Calculated properties

Task: estimate the HSE06 ΔSCF on r²SCAN+rVV10 geometries result for a C atom (in C7H11HfN; bonded to H, 2 C and Hf; one of 5 alike) of the adsorbed product of the step O-H* + O-Hf(C5H5)(NMe2)2* → (O)2Hf(C5H5)(NMe2)* + HNMe2 (earlier: HfCp(NMe2)3 binds at O-H and loses NMe2 as HNMe2) on hydroxylated hexagonal La2O3(0001) (10.0 OH/nm²) (0.83 nm⁻² coverage) (remark: not checked against measurements; one of several forms of this termination; the surface is metastable, as it has a lower form; the product may have lower forms; a little less sure, as it converged slowly).
Answer: core-level C 1s binding-energy shift (relative to C bonded to H, 2 C and Hf in gaseous HfCp(NMe2)3) -1.14 eV

Task: estimate the r²SCAN on HSE06 geometries result for the Os_{Ti} defect in tetragonal TiSrO3 (charge -1, spin 1/2, about C4h symmetry, nucleus: O with 1 Ti at 1.85 Å, 1 Os at 2.02 Å and 4 Sr at 2.77 to 2.80 Å, 2.02 Å from the atom with the most spin, mean of 2 alike) (remark: some of the distortion may be the host's own).
Answer: quadrupole coupling eQVzz/h of ¹⁷O -2.95 MHz and net spin on the atom (in its Voronoi cell) 0.009 electrons

Q: What does LAK on r²SCAN geometries give for a Zn atom (bonded to 4 O; 3.89 Å from the defect) at an O vacancy holding one H (charge +1; as H on metal; the missing O was bonded to 1 Ga and 3 Zn; nearest metals Zn at 1.7 Å, Zn at 2.1 Å, Zn at 2.2 Å, Ga at 3.0 Å and Zn at 3.4 Å) in amorphous Ga-Zn-O with Ga:Zn = 1:5 (remark: such values missed their lab check; a learned potential made the glass)?
A: The quadrupole coupling C_Q of ⁶⁷Zn is 18.0 MHz.

Task: estimate the rev-vdW-DF2 result for SiI3N(C(CH3)(NCH(CH3)2))(CH(CH3)2) adsorbed on Ni/Si-terminated NiSi(010) (axes b < a < c) (remark: this method missed its lab check on binding energies; the surface itself rearranges; a lower, chelated state may have been missed).
Answer: harmonic free energy of adsorption at 10 Pa (200 °C) 0.52 eV, harmonic free energy of adsorption at 10 Pa (300 °C) 0.82 eV and harmonic free energy of adsorption at 10 Pa (400 °C) 1.12 eV

Q: What does ωB97M-V/C-PCM//B3LYP-D4 give for the aqueous reaction H2O2 + GeF(OH)2(GeH3) → H2O + GeF(OH)2(OGeH3) (undissociated molecules at 1 mol/L in pure water, no explicit solvent) (remark: checked against only a few measurements)?
A: The Gibbs energy of reaction at 25 °C is -355.9 kJ/mol.

Task: estimate the HSE06-D3(BJ)//r²SCAN+rVV10 result for the ligand transfer F* + HBr → Br* + HF, which hands Br to a top In atom (originally bonded to 3 O and 3 F) on fluorinated bixbyite In2O3(111), with 3.4 F per nm² (1.78 nm² cell) (remark: r2SCAN+rVV10 missed its lab check on barriers; a barrierless path may exist; the reagent may bind far more strongly at the surface's O).
Answer: activation barrier (from the adsorbed state) 0.39 eV

Task: estimate the r²SCAN+rVV10//rev-vdW-DF2 result for N(CH3)2 transfer from adsorbed AlH2(N(CH3)2) to the Al-terminated Ni2Al3(10-11) surface (leaving adsorbed AlH2) (remark: this method puts whole depositions too far uphill).
Answer: reaction energy (each species adsorbed separately) 0.04 eV

Q: What does r²SCAN ΔSCF give for an O atom (of a hydroxyl; neighbours Ga at 1.88 Å (which has 4 O), In at 2.21 Å (6 O); H at 1.000 Å; 1.0 Å from the defect) at interstitial H (charge +1; as a hydroxyl; nearest metals Ga at 2.3 Å, In at 2.6 Å, Ga at 2.8 Å, Ga at 2.8 Å and Ga at 2.9 Å) in amorphous multicomponent oxide with In, Ga and Zn cations in a mole ratio of 1:2:1 (remark: a learned potential made the glass; without the cell's charged background, about 0.2 eV higher per unit of positive charge)?
A: The core-level O 1s binding-energy shift (relative to its element's mean in the defect-free film) is 1.55 eV.

Task: estimate the r²SCAN ΔSCF on r²SCAN+rVV10 geometries result for a surface S atom (bonded to H and Zn, and to Zn of the adsorbate; 0.1 Å below the adsorbate-free surface's top heavy atom; one of 2 alike) beside the adsorbed product of the step S-H* + ZnEt2 → S-ZnEt* + C2H6 on zinc-blende ZnS(110), with one H2S for each top Zn, a third of them split into SH and H (coverage 0.82 per nm²) (remark: its lab check passed, but had no case like this; the surface is metastable, as it has a lower form; the product may have lower forms).
Answer: core-level S 2p3/2 binding energy (from the vacuum level of the adsorbate-free surface, calibrated to one measured line) 167.02 eV, core-level S 2p3/2 binding-energy shift (relative to the substrate's own line) 0.65 eV, initial-state part of the S 2p3/2 shift (relative to the substrate's own line) -0.14 eV and final-state (screening) part of the S 2p3/2 shift (relative to the substrate's own line) 0.79 eV

Task: estimate the r²SCAN with HSE06 band edges result for the Si_{Sb} defect in ordered AlSb0.125As0.875 (F-43m, #216) (ordered compound, μi set to the pure elements) (remark: not checked against measurements).
Answer: formation energy with Fermi level in mid gap 1.04 eV and most stable charge with Fermi level in mid gap -1 e

Q: What does DD-PBE0 on HSE06 geometries give for the Co_{Ga} defect in ZnGaInO4 (P2/m, #10) (Ga and Zn ordered in rows, charge -1, spin 3/2, about Cs symmetry, nucleus: In with 6 O at 2.15 to 2.22 Å, 3.6 Å from the atom with the most spin, mean of 2 alike) (remark: rough, as it's sensitive to the k-mesh; the isotropic part lacks core polarization)?
A: The isotropic ¹¹⁵In hyperfine coupling a is 4.88 MHz and the axial ¹¹⁵In hyperfine coupling b (A∥ = a + 2b) is 0.47 MHz.

Task: estimate the r²SCAN result for an Na atom occupying an Ru site in amorphous Ru46W28N26 (averaged over the different sites) (remark: not checked against measurements; a learned potential made the glass; the glass settled further at some sites; only 2 sites gave a value).
Answer: substitution energy (against bulk Na and bulk Ru) 1.35 eV

Q: What does PBEsol on HSE06 geometries give for the Mo_{i} defect in α-Al2O3 (charge +1, spin 1/2, about Ci symmetry, nucleus: Al with 6 O at 1.84 to 1.97 Å, 3.69 Å from the atom with the most spin, mean of 2 alike) (remark: the isotropic part lacks core polarization)?
A: The isotropic ²⁷Al hyperfine coupling a is 11.1 MHz and the axial ²⁷Al hyperfine coupling b (A∥ = a + 2b) is 0.88 MHz.

Task: estimate the r²SCAN result for an O atom (bonded to 4 In; 2.63 Å from the defect) at an O vacancy (charge 0; the missing O was bonded to 3 In and 1 Ga; nearest metals In at 1.9 Å, In at 2.1 Å, In at 2.3 Å, Ga at 2.9 Å and Zn at 3.3 Å) in amorphous multicomponent oxide with In, Ga and Zn cations in a mole ratio of 3:1:2 (remark: not checked against measurements; a learned potential made the glass; with the core hole its sign may differ).
Answer: initial-state O 1s binding-energy shift (relative to its element's mean in the defect-free film) 0.01 eV and initial-state O 1s binding-energy shift (relative to the same atom without the defect) 0.08 eV

Task: estimate the r²SCAN+rVV10 result for the reaction O-H* + AlMe2(OiPr) → O-AlMe(OiPr)* + CH4 (first ligand exchange) on hydroxylated monoclinic ZrO2(-111) surface bearing 4.5 bridging OH per nm² (cell area 1.33 nm²).
Answer: highest occupied level of the slab (before the step, relative to vacuum) -6.53 eV, lowest unoccupied level of the slab (before the step, relative to vacuum) -2.10 eV and change in the cell's outward dipole (at the transition state, from the surface before the step) -0.06 e Å

Q: What does PBE0-D3(BJ)/SMD//B3LYP-D4 with no outer waters and a literature proton hydration energy give for the dissociation of [Sn(C3H3O4)(H2O)3]⁺ into [Sn(C3H2O4)(H2O)2], H2O and H⁺ in water (ligand, in any protonation state: malonate) (remark: the same calculation in ωB97M-V/SMD missed its lab check; the method's mean absolute error on like measurements is 4.1 log units)?
A: The pKa at 25 °C is -0.8.

Task: estimate the r²SCAN result for Ga migration by the vacancy mechanism in Mo3Si (Pm-3n) (on Mo's site, paired with a vacancy of Mo) (remark: not checked against measurements; an upper bound; activation energies built on it missed their lab check).
Answer: migration barrier (in all three dimensions) 2.39 eV and top of the highest hop in which the guest moves (above the lowest guest-vacancy pair) 0.95 eV

Task: estimate the LAK on r²SCAN geometries result for a Zn atom (bonded to 4 O; to 3 O without the defect; 3.16 Å from the defect) at interstitial H (charge +1; as a hydroxyl; nearest metals Zn at 2.4 Å, Zn at 2.5 Å, Zn at 2.6 Å, Zn at 3.2 Å and Zn at 3.2 Å) in amorphous Ga-Zn-O with Ga:Zn = 1:2 (remark: such values missed their lab check; a learned potential made the glass).
Answer: quadrupole coupling C_Q of ⁶⁷Zn 31.8 MHz

Q: What does r²SCAN+rVV10 give for single Zr atom on free-standing monolayer 1H-MoSe2 with one Se of the top layer substituted by O (at the highest point of the minimum-energy path through the sheet) (remark: the top is a crossing of two electronic states; the highest hop lies on one face, not in the crossing)?
A: The height above the sheet's mid-plane is -3.22 Å, the Bader charge of Zr is 1.25 e, the Hirshfeld moment of Zr is 1.43 μB, the net spin moment is 2 μB, the shortest Zr-Se distance is 2.52 Å and the shortest Zr-Mo distance is 3.26 Å.

Task: estimate the r²SCAN result for O diffusion along the Σ19 (116)[1-10] symmetric tilt grain boundary in bcc Mo (remark: this method missed its lab check).
Answer: energy of the substitutional O above the most stable state of O there 1.00 eV and energy of the interstitial O above the most stable state of O there 0.00 eV

Q: What does a collision-limit estimate on r²SCAN-D4//PBE0-D3(BJ) give for the gas-phase reaction [InMe2(NEt2)]2 → 2 InMe2(NEt2) (remark: not checked against measurements)?
A: The log10 of an upper bound on the high-pressure rate constant in s⁻¹ (200 °C) is -0.9 and the log10 of an upper bound on the high-pressure rate constant in s⁻¹ (300 °C) is 2.7.

Task: estimate the r²SCAN ΔSCF result for an O atom (neighbours Ga at 1.82 Å (which has 4 O), Ga at 1.86 Å (4 O), Zn at 2.03 Å (4 O)) in amorphous Ga-Zn-O with Ga:Zn = 5:1 (defect-free, melt-quenched sample 8) (remark: not checked against measurements; a learned potential made the glass).
Answer: core-level O 1s binding-energy shift (relative to its element's mean in the defect-free film) 0.10 eV

Task: estimate the rev-vdW-DF2 result for the reaction CH2C(C)NCCHN* → CHC(C)NCCHN* + H* on Co/Si-terminated CoSi2(110) (remark: this method missed its lab check).
Answer: activation barrier from the adsorbed reactant 0.56 eV

Task: estimate the RPBE on r²SCAN geometries result for vacancy-mediated migration of niobium in TaB2 (P6/mmm, #191) (occupying the Ta lattice site, associated with a missing Ta atom) (remark: not checked against measurements).
Answer: solute-vacancy binding energy (positive if they attract) -0.01 eV

Task: estimate the r²SCAN result for HfO2 (Pca21, #29) (polar orthorhombic, axes b < c < a, shear on the (001) plane along [100], other stress components relaxed) (remark: this method missed its lab check; the functionals may not fail in the same way; the crystal gives way abruptly).
Answer: ideal shear strength (first peak of the true stress) 5.85 GPa

Task: estimate the HSE06 on r²SCAN+rVV10 geometries result for ZrO2, tetragonal, S.G. P42/nmc, cation sites 9.38% La and 9.38% V (cell and ions relaxed to zero stress, single Zr26La3V3O64 SQS cell) (remark: not checked against measurements; the polar phase is strongly distorted; the tetragonal cell is distorted, and is tetragonal only on average).
Answer: highest filled level relative to the polar Pca21 phase's (aligned at the anions) 0.03 eV and lowest empty level relative to the polar Pca21 phase's (aligned at the anions) 0.23 eV

Task: estimate the B3LYP-D4/C-PCM result for the second transition state in the aqueous cleavage of the Si-C bond of Si(OH)F2-CH2SiH3 (a cluster model of SiC or SiCO) by HF with H3O⁺ (3 further explicit waters, etchant at 1 mol/L, its parts already together, associative path; at this point: Si-O forms, Si-C breaks and H transfer).
Answer: Si-C distance (bond to the leaving group) 2.005 Å, magnitude of the imaginary frequency 224 cm-1, Si-O distance (forming bond) 3.195 Å and angle between the forming bond and the bond to the leaving group 59 degrees

Q: What does HSE06 give for the Cd_{Ga}-Mg_{Ga} associate in wurtzite GaN (P63mc, #186) (q = 0, S = 1, approx. Cs point group)?
A: The net spin on all the Cd atoms is 0.08 electrons, the net spin on all the Ga atoms is -0.06 electrons, the net spin on all the Mg atoms is 0.00 electrons and the net spin on all the N atoms is 1.97 electrons.

Q: What does HSE06 give for an intact Al–O bond close to the Al2SiO5/GaN(0001) interface (1.4 Å into the amorphous Al2SiO5 from interface 1, the Ga face, (0001), of GaN against Al2SiO5, total charge 0, reaction: Al-O + H2 → Al-H + H-O) (remark: one path at one site in one model; the bonds that change differ from those named; not checked against measurements)?
A: The forward barrier is 2.58 eV, the reverse barrier is 0.62 eV and the reaction energy (final less initial state) is 1.95 eV.

Q: What does HSE06 ΔSCF on r²SCAN+rVV10 geometries give for an F atom (in ClF; bonded to Cl) of reacted ClF3 (split into ClF2 (on O and Zn) and F (on Zn)) on fluorinated wurtzite ZnO(10-10), with 11.9 F per nm² (coverage 0.75 per nm²) (remark: not checked against measurements; the surface is metastable, as it has a lower form; other products may be lower; less sure, as electrons probably drifted into a level that the hole pulls down)?
A: The core-level F 1s binding-energy shift (relative to F bonded to Cl in gaseous ClF3, a mean over 3 such atoms) is -0.01 eV.

Q: What does HSE06 give for the Li_{Al}-V_{N} associate in wurtzite AlN (P63mc, #186) (charge 0, spin 1/2, about Cs symmetry, nucleus: Al with 4 N at 1.88 to 1.91 Å, 3.0 Å from the atom with the most spin, mean of 2 alike) (remark: the isotropic part lacks core polarization)?
A: The principal ²⁷Al hyperfine value (smallest in size) is 6.06 MHz, the principal ²⁷Al hyperfine value (middle in size) is 6.15 MHz and the principal ²⁷Al hyperfine value (largest in size) is 7.57 MHz.

Q: What does r²SCAN+rVV10 give for the reaction Zr-O-H* + InMe3 → Zr-O-InMe2* + CH4 (next cycle's ligand exchange; following O-H* + ZrCl4 → O-ZrCl3* + HCl and then O-ZrCl3* + H2O → O-ZrCl2(OH)* + HCl and then O-ZrCl2(OH)* + H2O → O-ZrCl(OH)2* + HCl and then O-ZrCl(OH)2* + H2O → O-Zr(OH)3* + HCl; the grafted Zr is bonded to one O and one OH of the surface) on α-cristobalite SiO2(101) slab with 4.9 single Si–OH groups per square nanometer of surface (cell area 1.63 nm²) (remark: this method missed its lab check on barriers; other bonds change too)?
A: The reverse barrier (from the adsorbed products) is 1.50 eV.